Simulation summary

* bismuth(III) selenide (P2₁/m, monoclinic): r2SCAN shifted to the HSE06 gap with spin–orbit coupling refractive index along the b axis at 589 nm 4.62, refractive index for 589 nm light polarised parallel to the c-axis 4.91, RI at 589 nm (along a) 4.87
* Ir₅NbTi₂ (Pbam, orthorhombic): r2SCAN bare intraband plasma frequency ħω_p 3.64 eV, minimum unscreened ħω_p over polarizations 3.18 eV, lowest plasmon excitation energy 13.13 eV, solar absorptivity of the opaque material 39 %, visible light transmittance of a 10 nm film 13 %, energy width ΔE of the hyperbolic window 0.00 eV